Calculated properties

CsKS in P42/mmc, at the lattice parameters of CsRbS
functional: M08-SO
theoretical lowest direct bandgap: 3.771 eV

ZrSiC2 in P3m1
functional: DD-RSH-CAM
theoretical lowest direct bandgap: 1.389 eV

orthorhombic CsPbBr3 in Pnma
functional: HSE06
theoretical lowest direct bandgap: 3.850 eV

Ag2SiSe3 in P21/c, uniaxial strain ∥ [010]: -3.6%, transverse dimensions constant
functional: PBEsol+D3(BJ)
theoretical lowest direct bandgap: 0.827 eV

CdZn4SSe4 in R3m
functional: HSE06
theoretical lowest direct bandgap: 1.859 eV
reciprocal of the direction-averaged inverse hole effective mass: 0.423 m_0

KLiSnS2 in C2/m, under 2 GPa pressure
functional: HSE06
theoretical lowest direct bandgap: 2.513 eV

SnSi3O8 in Immm
functional: HSE06
theoretical lowest direct bandgap: 5.713 eV

Sb2ScAlO6 in R3m, +2.25% shear deformation between [1-100] and [0001]
functional: revPBE0
theoretical lowest direct bandgap: 5.230 eV

LaAlPAs in Cm
functional: evGW@r2SCAN
theoretical lowest direct bandgap: 0.867 eV

BiN2F5 in Immm, +1.2% shear deformation between [010] and [100]
functional: mBJ
theoretical lowest direct bandgap: 4.508 eV

WMoSSe3 in P3m1
functional: r2SCAN+rVV10
theoretical lowest direct bandgap: 1.016 eV

delafossite CuInO2 in R-3m, +2.4% shear deformation between [0001] and [1-100]
functional: PBE0
theoretical lowest direct bandgap: 3.398 eV
E_strain: 0.467 meV per atom
shear stress σ_s: 0.455 GPa

Cs2SrF4 in I4/mmm, biaxial ε_∥ = +1%, (001) plane
functional: HISS+SOC
theoretical lowest direct bandgap: 8.601 eV
E_strain: 1.006 meV per atom
avg. in-plane stress (+ = tension): 0.654 GPa

Cd5Hg3S8 in P3m1, biaxial ε_∥ = -3%, (0001) plane
functional: r2SCAN
theoretical lowest direct bandgap: 0.595 eV

GaAl3As4 in P3m1
functional: DD-PBE0
theoretical lowest direct bandgap: 1.786 eV
experimental value: Ga0.25Al0.75As (alloy, F-43m): smallest direct gap 2.42 eV (300 K, Schottky barrier photoresponse)

Zn2SSe in P3m1, +0.75% uniaxial strain along [0001]
functional: HSE06
theoretical lowest direct bandgap: 2.629 eV